DFT results

[PBE+D3(BJ)] CaMgNH in #109, ε_biax = +1.5% in the (100) plane: cell volume per atom = 13 Å^3/atom
[r2SCAN+D3(BJ)] Hf2Se3Te in P-3m1: cell volume per atom = 26 Å^3/atom
[rVV10] titanium orthosilicate in #13, at p = 4 GPa: calculated min. direct gap = 2.733 eV
[HSE] ScSbSTe2, sheet: calculated band-gap energy = 1.4 eV
[GGA-PBEsol] lead metastannate in #29 (remark: doubtful): harmonic mean of the directional hole effective masses = 1.855 m_e
[MACE-MPA-0 (machine-learned potential)] SbGa3N2AsP in #8 (remark: without LO-TO splitting): highest Γ-point phonon frequency = 396 1/cm
[PET-OMAD-S (machine-learned potential)] Sc2Y2AlN5 in #160, ε_biax = +2.25% in the (0001) plane, all other strains zero: E(ε) − E(0) = 16.61 meV atom⁻¹, ⟨σ_∥⟩ (tension positive) = 9.557 GPa
[r²SCAN] CdZn2O3 in P63mc, +0.8% uniaxial strain along [0001] (remark: without LO-TO splitting): highest Γ-point phonon frequency = 581 1/cm